rock-salt ScC
functional: r2SCAN meta-GGA
ΔE_f: -0.25 eV/atom

scandium gallium oxide ScGaO3 (space group C2/m)
functional: an optimally tuned hybrid (PBE-based)
optimally tuned short-range exact-exchange fraction: 28.2 %
WF spread Ω for the orbital used to tune the hybrid: 0.95 Å²

ZnIn2GeN4 (space group Pc), temperature: 600, bands: hse06, carriers: holes, doping: 19
functional: AMSET without the carriers' screening of phonons (r2SCAN's bands fitted to HSE06's, with spin-orbit coupling)
p-type carrier mobility at 600 K computed with AMSET: 11 cm² V⁻¹ s⁻¹
μ_h (AMSET, 600 K, second-best axis): 8 cm² V⁻¹ s⁻¹
polar optical phonon (POP) fraction of intrinsic hole scattering at 600 K: 91 %
Fröhlich scattering rate for holes in the pristine material at 600 K: 112.2 per ps
μ_h (p = 10¹⁹ cm⁻³, 600 K, AMSET): 8 cm² V⁻¹ s⁻¹
electrical conductivity σ computed with AMSET for 10¹⁹ cm⁻³ hole doping at 600 K: 13 S/cm

SrLa3MgAlO8 (space group Amm2)
functional: HSE06 hybrid DFT
magnetic moment per atom: 0.00 μB per atom